Formula, Case, Method, Remark, "σ_peak (O K-edge absorption, 1st of 2 peaks) [Mb]", Peak absorption cross section at the oxygen K edge (2nd peak out of 2) [Mb]
reduced-density amorphous InGaZnO4 (ρ = 4.75 g cm⁻³), "O atom (neighbours Ga at 1.88 Å (which has 4 O), Ga at 1.95 Å (4 O), Ga at 2.02 Å (4 O); 1.68 Å from the defect) at an O vacancy (charge +2; the missing O was bonded to 1 In and 2 Ga; nearest metals Ga at 1.9 Å, Ga at 2.0 Å, In at 2.4 Å, Ga at 3.3 Å and Ga at 3.5 Å), broadening of 1 eV, energy axis shifted so the ZnO peak matches experiment", r2SCAN with a full core hole, not checked against measurements; a learned potential made the glass, 1.32, 0.57